First-principles data

According to DFT-PBEsol, NaBaYWO6 (F-43m) has a formation energy per atom of -2.80 eV atom⁻¹.
At the mBEEF level, ordered Na0.5Li0.5InTe2 (I-4) shows a formation energy per atom of -0.74 eV atom⁻¹.
According to DFT-HSE06, ScCuIn (F-43m) has a formation energy per atom of -0.30 eV atom⁻¹.
According to DFT (LDA), LiTiPtGa (F-43m) has a formation energy per atom of -0.83 eV atom⁻¹.
According to mBEEF, LaYP2 (P4/mmm) has a formation energy per atom of -1.76 eV atom⁻¹.
At the DFT-PBEsol level, BaSr2Cu3O6 (C2/m) shows a formation energy per atom of -1.73 eV atom⁻¹.
According to DFT-PBEsol, LaYO3 (R-3) has a formation energy per atom of -3.50 eV atom⁻¹.
According to DFT-HSE06, La4Se3O4 (Amm2) has a formation energy per atom of -3.02 eV atom⁻¹.
According to PET-OMat-S (machine-learned potential), Hf3MoC4 (Pmmm) has a formation energy per atom of -0.74 eV atom⁻¹.
At the DFT-PBEsol level, Ca2MgSbBi (Cmc2_1) shows a formation energy per atom of -0.84 eV atom⁻¹.
According to DFT-r2SCAN, Au2PdCuIn2 (P-4m2) has a formation energy per atom of -0.16 eV atom⁻¹.
At the r2SCAN+rVV10 level, In2GaSe3 (C2/m) shows a formation energy per atom of -0.63 eV atom⁻¹.